Simulation summary

Task: estimate the MS2 result for calcium thioaluminate [I422].
Answer: formation energy -1.54 eV per atom

Q: What does MACE-MPA-0+D3(BJ) (machine-learned potential) give for CClAs [I4mm]?
A: The cell volume per atom is 36.8 Å3/atom.

Task: estimate the WC result for AgAl₃Bi₂Se₂ [P4̄m2].
Answer: computed band gap E_g 0.00 eV

Task: estimate the M06-HF result for MgSn2Se3 [Immm].
Answer: computed min. direct gap 4.566 eV